DFT results

MACE-MPA-0 (machine-learned potential) predicts that Mn₂FeSn (space group P4/mmm, #123) has a shear modulus (Hill average) of 56.33 GPa, a Young's modulus (Hill average) of 143.3 GPa, an elastic constant C11 of 145.0 GPa, an elastic constant C12 of 81.95 GPa, an elastic constant C13 of 85.40 GPa and an elastic constant C33 of 146.7 GPa.
PBEsol predicts that CaIn2SnO6 (space group R-3) has a shear modulus (Hill average) of 54.06 GPa, a Young's modulus (Hill average) of 136.9 GPa, an elastic constant C11 of 249.3 GPa, an elastic constant C12 of 95.48 GPa and an elastic constant C13 of 42.77 GPa.
HSE06 predicts that CdSbO₂Cl (space group C2/m, #12) (remark: doubtful: the cell is unstable against strain in DFT) has a shear modulus (Hill average) of 19.74 GPa, a Young's modulus (Hill average) of 45.08 GPa, a Poisson's ratio (Hill average) of 0.142, a longitudinal speed of sound in a polycrystal of 2.947 km/s, a transverse speed of sound in a polycrystal of 1.904 km/s and an elastic Debye temperature of 235.7 K.
MACE-MPA-0 (machine-learned potential) gives TaCr₇ (space group I4/mmm, #139) (under an applied pressure of 6 GPa) a shear modulus (Hill average) of 95.35 GPa, a Young's modulus (Hill average) of 251.5 GPa, an elastic constant C11 of 344.8 GPa, an elastic constant C12 of 215.9 GPa, an elastic constant C13 of 132.7 GPa and an elastic constant C33 of 428.0 GPa.
SevenNet-0 (machine-learned potential) gives TiNbMn₂ (space group P4/mmm, #123) a shear modulus (Hill average) of 43.99 GPa, a Young's modulus (Hill average) of 123.7 GPa, an elastic constant C11 of 367.7 GPa, an elastic constant C12 of 144.7 GPa, an elastic constant C13 of 150.1 GPa and an elastic constant C33 of 334.6 GPa.
r²SCAN gives LaNiO6Br (space group P312) (remark: not the ground state; doubtful: two programs disagree under PBEsol) a shear modulus (Hill average) of 53.32 GPa, a Young's modulus (Hill average) of 142.0 GPa, an elastic constant C11 of 236.2 GPa, an elastic constant C12 of 122.9 GPa, an elastic constant C13 of 91.67 GPa and a largest spin moment on one atom of 1.657 μB.
vdW-DF-cx predicts that Y₂CI₂ (space group P-3m1, #164) has a shear modulus (Hill average) of 25.22 GPa, a Young's modulus (Hill average) of 62.58 GPa, an elastic constant C11 of 122.8 GPa, an elastic constant C12 of 32.30 GPa and an elastic constant C13 of 10.72 GPa.
rVV10 predicts that CdI2-type SiS2 (space group P-3m1) has a shear modulus (Hill average) of 29.60 GPa, a Young's modulus (Hill average) of 73.08 GPa, an elastic constant C11 of 186.3 GPa, an elastic constant C12 of 43.77 GPa and an elastic constant C13 of 9.79 GPa.
MACE-MPA-0 (machine-learned potential) gives ZnTiP₂O₈ (space group C2/m, #12) a shear modulus (Hill average) of 32.46 GPa, a Young's modulus (Hill average) of 78.19 GPa, a Poisson's ratio (Hill average) of 0.204, a longitudinal speed of sound in a polycrystal of 5.118 km/s, a transverse speed of sound in a polycrystal of 3.120 km/s and an elastic Debye temperature of 441.1 K.
PET-OMat-S (machine-learned potential) predicts that Sr₂Zn₂SiGe (space group P-6m2, #187) has a shear modulus (Hill average) of 35.11 GPa, a Young's modulus (Hill average) of 83.71 GPa, an elastic constant C11 of 111.8 GPa, an elastic constant C12 of 20.08 GPa, an elastic constant C13 of 22.76 GPa and an elastic constant C33 of 64.49 GPa.
PBEsol predicts that KLiZnS₂ (space group I-4m2, #119) (with the lattice vectors of RbLiZnS₂) has a shear modulus (Hill average) of 13.95 GPa, a Young's modulus (Hill average) of 35.56 GPa, an elastic constant C11 of 76.00 GPa, an elastic constant C12 of 5.03 GPa and an elastic constant C13 of 8.85 GPa.
PBEsol gives Ca₃Cu₂Hg₂P₄ (space group P-3m1, #164) a shear modulus (Hill average) of 36.58 GPa, a Young's modulus (Hill average) of 93.46 GPa, an elastic constant C11 of 153.2 GPa, an elastic constant C12 of 48.87 GPa, an elastic constant C13 of 39.79 GPa and an elastic constant C33 of 90.02 GPa.